## Mg2NiSn [Fm-3m]
r2SCAN+rVV10 results
enthalpy of formation: 0.0 eV/atom